When orthorhombic ordered Cd0.5Zn0.5S [Pna21] is calculated with r2SCAN meta-GGA, the Cd root mean square displacement (1D RMSD) at 0 K is 0.045 Å, the Zn root mean square displacement (1D RMSD) at 0 K is 0.048 Å and the S root mean square displacement (1D RMSD) at 0 K is 0.051 Å. When rhombohedral Ag3SF [R3] is calculated with r2SCAN meta-GGA, the optical permittivity ε_opt is 6.49, the ionic part of the relative permittivity is 5.63, the refr. index is 2.55, the n_max − n_min is 0.017, the below-bandgap Fresnel reflectance is 0.190 and the αel is 14.9 Å³ per formula unit.